First-principles data

coherently strained Os on Nb(100)
functional: rev-vdW-DF2
remark: the same calculation in r2SCAN+rVV10 missed its lab check on wetting
ΔE per atom for adding monolayer 1 from unstrained bulk metal (< 0 for wetting): -0.07 eV
film growth energy per atom for monolayer 2, referenced to the relaxed bulk metal: 1.02 eV
film growth energy per atom for monolayer 3, referenced to the relaxed bulk metal: 0.94 eV
difference in surface energy between the 1 ML-covered and clean substrate, film atoms referenced to the bulk metal: -0.11 J/m^2
adsorption energy per atom of the first monolayer, free-atom reference (positive = exothermic): 8.79 eV
energy per atom to bury the first monolayer beneath the top substrate layer: -0.14 eV

gaseous RuEt(CO)⁺, singlet, rearranged, cation of: carbonyl(ethyl)ruthenium
functional: ωB97X-D3(BJ)
remark: a ground state's spin is unsure
Hirshfeld charge on Ru: 0.67 e

shorted PbTiO$_{3}$-based FeCAP (P4mm phase, (001) orientation) with Cu(001) electrodes, 17 cation planes thick, ending in PbO, fcc Cu strained to fit the film, abrupt single-domain model, at the interface that the polarization points toward
functional: r2SCAN+rVV10
remark: not checked against measurements; the electrode is strained by up to 8.7%
vertical distance between the outermost film cations and the electrode's surface plane: 2.47 Å
first-layer buckling of the electrode: 0.20 Å
QTAIM charge per unit area on the closer half of the electrode: -0.75 e/nm²
mean Bader charge on the outermost oxygen atoms of the film: -1.19 e
maximum protrusion of film oxygen beyond the film's outermost cations: -0.34 Å

the reaction Ru(CH2CCH2)* → Ru* + CH2CCH2* on Ru(0001)
functional: rev-vdW-DF2
Ru–C distance in the transition state, breaking bond: 2.35 Å
ν$_{imag}$ of the transition state (magnitude, slab frozen): 122 cm^-1
net Bader charge of the adsorbate at the transition state: -0.45 e
ZPE correction to E$_{a}$,fwd: -0.02 eV